## NbNi₄ (No. 74)
MGGAC results
density of states N(E) averaged over approximately E_F ± 0.2 eV: 0.475 states/eV per atom

## Sr₂PtI (100) surface (No. 11), 12.3 Å thin film
r2SCAN results
remark: doubtful
density of states N(E) averaged over approximately E_F ± 0.2 eV: 0.360 states/eV per atom

## RbInP (010) surface (No. 12), 6.2 Å thin film
optB88-vdW results
electron affinity χ: 2.69 eV

## beta-Ti₃Au, point defect Pb(Au), 1 out of 8
MACE-MPA-0 (machine-learned potential) results
ΔE_sub: 1.21 eV

## Ba₂Mn₃As₂O₂ (No. 139)
PBEsol results
remark: not the ground state
density of states N(E) averaged over approximately E_F ± 0.2 eV: 0.566 states/eV per atom
spin polarization P close to the Fermi level: -28.77 %
largest on-site spin moment: 3.203 μB

## FeCo₄ (100) surface (No. 87), 9.4 Å thin film
r2SCAN results
average nearest-neighbor distance: 2.387 Å
vertical distance between the film's topmost and bottommost nuclei: 8.533 Å
minimum interatomic distance: 2.339 Å

## BaSrCuGe, (112̄0)-oriented film, thickness: approx. 9 Å, indexing: ordered cell
optB88-vdW results
calculated bandgap: 0.00 eV

## SrMgO₂ (No. 152)
PBEsol results
C33: 141.8 GPa
C44: 36.33 GPa
largest normal-mode wavenumber at the simulation cell's Brillouin-zone center: 640.2 cm⁻¹
VRH Poisson's ratio: 0.315
v_L (polycrystal): 6.050 km s⁻¹
polycrystalline transverse sound velocity: 3.144 km s⁻¹

## TiNb2N3 (P-6m2), H substituting for N (site 2 of 3), 16.7% H
LAK results
density of states N(E) averaged over approximately E_F ± 0.4 eV: 0.357 states/eV per atom

## CsLiCdTe₂ (No. 119), point defect K(Cs), 1 out of 9
r2SCAN results
ΔE_sub: 0.38 eV

## Zr3Pd4 (R-3), Li substituting for Pd (site 2 of 3), 1 in 16
r2SCAN results
ΔE_sub: 1.11 eV

## NiPdAuZn (No. 47)
r2SCAN results
volume per atom: 14.0 Å^3/atom